Simulation summary

Within r2SCAN, hexagonal Pt3Ir3Zr10 [P-62m] is found to have a field gradient Vzz (Ir) of 2.07 ×10²¹ V/m², a field gradient's asymmetry (Ir) of 0.19, a quadrupole coupling size (Ir) of 40.9 MHz, a highest NQR line (Ir) of 20.6 MHz, a field gradient Vzz (Pt) of 4.37 ×10²¹ V/m² and a field gradient's asymmetry (Pt) of 0.02.
Within r2SCAN, the Mössbauer signal from 193Ir nuclei in tetragonal IrNi4Sc5 [P4/mmm] is found to have a quadrupole splitting (Ir) of 0.80 mm/s, a field gradient Vzz (Ir) of 5.19 ×10²¹ V/m² and a field gradient's asymmetry (Ir) of 0.00.
orthorhombic CrVB3 [Cmcm] was studied in r2SCAN + spin-orbit coupling, where its magnetic anisotropy constant equals 0.0037 MJ/m³ and its magnetic anisotropy energy equals 0.0009 meV per magnetic atom.
hexagonal Ir3Rh3Cr2 [P-6m2] was studied in r2SCAN, where its field gradient Vzz (Ir) equals -5.98 ×10²¹ V/m², its field gradient's asymmetry (Ir) equals 0.01, its quadrupole coupling size (Ir) equals 118 MHz and its highest NQR line (Ir) equals 59.0 MHz.
Within r2SCAN, cubic Ir6Bi4O19 [I23] is found to have a rms displacement along one axis at 0 K (Bi) of 0.041 Å, a rms displacement along one axis at 0 K (Ir) of 0.025 Å and a rms displacement along one axis at 0 K (O) of 0.055 Å.
N_O in R-Nb2O5 [C2/m] (4i, frac. coords. 0.15 0 0.51, growth conditions minimizing the defect's E_form) was studied in r2SCAN with HSE06 band edges, where its formation energy with Fermi level at valence band top (charge +3) equals -3.56 eV and its formation energy with Fermi level at valence band top (charge +2) equals -1.51 eV.
Within r2SCAN, orthorhombic Fe14MnSi [Cmmm] is found to have a Young's modulus of 180 GPa and a universal anisotropy index of 1.5.
Within r2SCAN with HSE06 band edges, vanadium on the La site in monoclinic VLaO4 [P21/c] is found to have a transition level above valence band (+3/+2) of 0.45 eV, a transition level below conduction band (+3/+2) of 4.70 eV, a transition level above valence band (+2/+1) of 2.55 eV, a transition level below conduction band (+2/+1) of 2.60 eV, a transition level above valence band (+1/0) of 2.59 eV and a transition level below conduction band (+1/0) of 2.56 eV.